DFT results

PBEsol gives NbVAu2 (space group P4/mmm) a bulk modulus of 199 GPa. SevenNet-0 (machine-learned potential) gives HfGeO4 (space group No. 12) a bulk modulus of 143 GPa. As measured, HfGeO4 (I41/a) has a bulk modulus of 242 GPa. SevenNet-l3i5 (machine-learned potential) gives Al6P2AsSb3 (space group P3m1) a bulk modulus of 61 GPa. PET-OMat-S (machine-learned potential) predicts that Ta2PdSi2 (space group Immm) has a bulk modulus of 193 GPa. EAM (force field) gives TiMo2 (space group Fd-3m) a bulk modulus of 161 GPa. PBEsol predicts that TaNb2VN4 (space group Pmm2) has a bulk modulus of 340 GPa. HSE06 predicts that TiAuZnAl (space group F-43m) has a bulk modulus of 131 GPa. r2SCAN predicts that BaPd2 (space group No. 191) has a bulk modulus of 60 GPa. HSE06 gives Sc4AgAl3 (space group No. 139) a bulk modulus of 82 GPa. HSE06 gives Hf2CuH2 (space group No. 139) (remark: doubtful: it relaxed to a cell whose proportions differ from the given one's by over 8%) a bulk modulus of 143 GPa. rVV10 gives TaPt2S3Se3 (space group Cm) a bulk modulus of 42 GPa. PET-OMAD-S (machine-learned potential) gives CaIn2P2 (space group No. 166) a bulk modulus of 56 GPa. MACE-MPA-0 (machine-learned potential) gives Ge4SnC3 (space group No. 156) a bulk modulus of 74 GPa. r2SCAN+D3(BJ) gives Gd2In2Se5S (space group No. 8) a bulk modulus of 35 GPa. PET-OMAD-S (machine-learned potential) gives Al4N2AsSb (space group Pmm2) (remark: doubtful: it relaxed to a cell whose proportions differ from the given one's by over 8%) a bulk modulus of 85 GPa. CAM-B3LYP predicts that Ba2NaAuO4 (space group P4/mmm) has a bulk modulus of 84 GPa. PBEsol gives Zr2GaS4 (space group No. 10) a bulk modulus of 39 GPa. PET-OMAD-S (machine-learned potential) predicts that Mo3Al5 (space group No. 65) has a bulk modulus of 161 GPa. MACE-MPA-0 (machine-learned potential) gives MgSc2Hf (space group No. 123) a bulk modulus of 56 GPa. MACE-MPA-0 (machine-learned potential) gives HgGeO3 (space group No. 167) a bulk modulus of 167 GPa. PBEsol predicts that TaHf2MoCo2 (space group Fmm2) has a bulk modulus of 201 GPa. MACE-MPA-0 (machine-learned potential) gives PdNiSi2 (space group Cm) a bulk modulus of 146 GPa. PBEsol predicts that Ti2TaMoSi4 (space group No. 25) has a bulk modulus of 172 GPa. PBEsol predicts that K2Sn2Se5O (space group No. 1) (remark: doubtful: it relaxed to a cell whose proportions differ from the given one's by over 8%) has a bulk modulus of 14 GPa. PBEsol+U predicts that Zr3VO (space group No. 221) has a bulk modulus of 150 GPa. SevenNet-l3i5 (machine-learned potential) predicts that CaLiYIn (space group No. 216) has a bulk modulus of 38 GPa. PBEsol predicts that WCo2Ni (space group I4/mmm) has a bulk modulus of 296 GPa. r2SCAN gives TiPtCuAl (space group No. 216) a bulk modulus of 180 GPa. PBEsol gives K2NaRhF6 (space group Fm-3m) a bulk modulus of 48 GPa. PET-MAD-S 1.6 (machine-learned potential) predicts that Ir2SnPb3 (space group No. 224) has a bulk modulus of 93 GPa. MACE-MPA-0 (machine-learned potential) predicts that MnAu7 (space group I4/mmm) (remark: doubtful) has a bulk modulus of 127 GPa. HSE06 gives BaSr3Mg2Sb3As (space group No. 8) a bulk modulus of 35 GPa.